compound & space group & theory & remark & alloy formation enthalpy from the P21/m parent compounds LiBiS and LiBiSe [meV per atom] \\
\hline
Li₄Bi₄Se₃S & #8 & ωB97X & doubtful: it includes the strain energy of another functional's geometry & 1.208 \\